Computed values

* VHfO4 (space group P2_1, No. 4), biaxially strained by +1% in the (010) plane: PBE lattice constant a 5.652 Å, lattice constant b 4.701 Å, lattice constant c 5.689 Å, density 7.037 g/cm³, mean distance to the nearest neighbour 1.916 Å, shortest distance from V to its first shell of neighbours 1.818 Å
* AlGaP2 (space group P-4m2, No. 115): MACE-MPA-0 (machine-learned potential) volume 20.8 Å³/atom